formula, space group, system, functional, remark, result
CoFeTaTi, No. 216, -, r2SCAN, -, density of states within about 0.2 eV of the Fermi energy 0.601 states/eV per atom; Fermi velocity averaged over the Fermi surface 3.356 10⁵ m/s; spin polarization near EF 61.71 %; isotropic shear modulus μ (Hill approximation) 85.79 GPa; Hill Young's modulus EH 222.8 GPa; C11 307.4 GPa
NaSn2As2, R-3m, -1.5% uniaxial strain along [1-100], r2SCAN, -, density of states within about 0.2 eV of the Fermi energy 0.268 states/eV per atom; strain-induced change in total energy 1.189 meV/atom; uniaxial stress σ (positive in tension) -1.097 GPa
KRbCs4As2, No. 187, on the lattice of Cs4RbKSb2, vdW-DF3-opt2, -, density of states within about 0.2 eV of the Fermi energy 0.821 states/eV per atom
YCaB2S6, No. 148, at 0.5 GPa, PBEsol, -, density of states within about 0.2 eV of the Fermi energy 0.682 states/eV per atom
FeCo5Al4, P4/mmm, -, PBEsol, -, density of states within about 0.2 eV of the Fermi energy 0.444 states/eV per atom; spin polarization near EF 16.43 %; isotropic shear modulus μ (Hill approximation) 110.5 GPa; Hill Young's modulus EH 279.3 GPa; C11 301.9 GPa; C12 136.2 GPa
MnNiSeS, Pmm2, -1% uniaxial strain along [010], r2SCAN-L, -, density of states within about 0.2 eV of the Fermi energy 0.523 states/eV per atom; Fermi velocity averaged over the Fermi surface 3.133 10⁵ m/s
Bi2In2Au5Co, No. 156, -, PBEsol, doubtful, density of states within about 0.2 eV of the Fermi energy 0.466 states/eV per atom
BiZnSc, No. 139, -, vdW-DF-cx, -, density of states within about 0.2 eV of the Fermi energy 0.785 states/eV per atom